Simulation summary

amorphous In-Ga-Zn oxide (In:Ga:Zn = 3:1:1), Ga atom (neighbours O at 1.85, 1.87 and 1.88 Å; nearest metal In at 3.25 Å; 1.88 Å from the defect) with the most spin in its sphere at an O vacancy (charge +1; the missing O was bonded to 2 In and 1 Ga; nearest metals Ga at 1.9 Å, In at 2.2 Å, In at 2.6 Å, In at 3.5 Å and In at 3.7 Å) / r²SCAN (remark: not checked against measurements; a learned potential made the glass; it may ionize in a larger cell; this method's Ga and In couplings were 30 to 70% too small in two measured radicals; the isotropic part lacks core polarization; this form is never the stable one in HSE06) / ⁶⁹Ga isotropic hyperfine coupling constant: 2261 MHz / ⁶⁹Ga hyperfine tensor principal component with the smallest absolute value: 2211 MHz / principal ⁶⁹Ga hyperfine coupling constant of intermediate magnitude: 2213 MHz / ⁶⁹Ga hyperfine coupling A_zz (largest-magnitude principal value): 2358 MHz